We ran rev-vdW-DF2//r²SCAN+rVV10 on the reaction O-H* + MoCl5 → O-MoCl4* + HCl at a full inhibitor layer of 3-hexyne (bound by hexyne + H* → C6H11*; 2.5 per nm²) on amorphous HfO2 with 6.7×10¹⁴ OH/cm² (1.19 nm² of surface per supercell) (remark: not checked against measurements; an unconfirmed saddle; one patch of a glass that a learned potential made; the adsorbed precursor is ionized, so this holds only at about one per cell) and found that its activation barrier from the adsorbed state is 1.02 eV.
We ran PBEsol + non-self-consistent spin-orbit coupling on rescaled r²SCAN geometries on a free-standing (11-20) nanofilm (thickness 0.41 nm) of Os (No. 194) (3 monolayers, 300 K, transport along [1-100]) (remark: not checked against measurements; functionals differ widely on its moments) and found that its ballistic conductance per unit width at E − EF = -0.2 eV is 3.08 G₀/nm, its ballistic conductance per unit width at E − EF = -0.1 eV is 3.46 G₀/nm, its ballistic conductance per unit width at E − EF = +0.1 eV is 4.59 G₀/nm and its ballistic conductance per unit width at E − EF = +0.2 eV is 4.94 G₀/nm.
We ran rev-vdW-DF2 on W_n (n = 6) on an α-cristobalite SiO2(101) slab carrying 4.9 surface Si-CH3 units per nm² (most stable configuration found, no reaction with the surface) (remark: the same calculation in r2SCAN+rVV10 missed its lab check; rests on an intact structure that is metastable against reacting with the surface) and found that its energy gain per atom on clustering of isolated adatoms (positive if clustering is favorable) is 4.81 eV, its energy required to detach a single atom from the cluster onto the bare surface as an isolated adatom is 6.18 eV, its formation energy per atom with respect to bulk metal is 3.62 eV, its per-atom atomization energy of the supported cluster, to free atoms and the bare surface is 5.11 eV, its fragmentation energy into adsorbed clusters of 4 and 2 atoms is 7.27 eV and its fragmentation energy into adsorbed clusters of 3 and 3 atoms is 7.51 eV.
When nickel at the aluminum position in GaAl7N8 (No. 8) (ordered alloy, Wyckoff position 2a, coordinated by 4 N at an average distance of 1.90 Å) is calculated with r²SCAN with HSE06 band edges (remark: this method missed its lab check on levels), the zero-phonon line for electron capture in charge state 0 is 2.68 eV, the relaxation energy E_rel (electron capture, initial charge 0) is 0.59 eV, the mean energy of the phonons coupled to electron capture by a center of charge 0 is 86 meV, the lower bound on the electron–phonon coupling strength (Huang–Rhys S) for electron capture at defect charge 0 is 6.8, the classical energy barrier to non-radiative electron capture by the defect in charge state 0 is 1.86 eV and the 300 K emission peak width (FWHM) for capture of a CBM electron by the 0 charge state is 0.55 eV.